First-principles data

ScSbSe3 [P21/m] by r2SCAN+D3(BJ) (remark: without LO-TO splitting) -> highest zone-center phonon 269 cm⁻¹